Simulation summary

[HSE06] cubic Sr8RuIr3 [Pm-3m, no. 221] (remark: doubtful: the cell and its end members may not have kept one structure): energy of mixing from Sr2Ir and Sr2Ru in the Fm-3m structure = -0.890 meV/atom